At the DFT-HSE06 level, Mn3FeCo2Ni6 (Pmm2, #25) (-1% (001) biaxial strain) shows a net magnetic moment μ of 1.8 Bohr magnetons per atom.
At the DFT-r2SCAN level, CeSF (P4/nmm, #129) shows a net magnetic moment μ of 0.3 Bohr magnetons per atom.
According to DFT-r2SCAN, Li2BaCrO4 (I-42m, #121) (moments alternating up-down-up-down) has a net magnetic moment μ of 0.0 Bohr magnetons per atom.
At the TASK level, D019 Fe3Ga (P63/mmc) (+1% uniaxial strain along [0001]) shows a net magnetic moment μ of 1.9 Bohr magnetons per atom.
At the DFT-r2SCAN level, MnIrCoGe (F-43m, #216) shows a net magnetic moment μ of 1.3 Bohr magnetons per atom.
According to DFT-r2SCAN, KFeO3 (Pm-3m, #221) has a net magnetic moment μ of 0.9 Bohr magnetons per atom.
According to PBEsol+SOC, Ni (Fm-3m, #225) has a net magnetic moment μ of 0.6 Bohr magnetons per atom. In experiments on Ni (Fm-3m), the saturation moment per atom is 0.6 μB (fcc).
At the DFT-r2SCAN level, Mn2FePtNi8 (Cm, #8) (+0.8% (100) biaxial strain) shows a net magnetic moment μ of 1.4 Bohr magnetons per atom.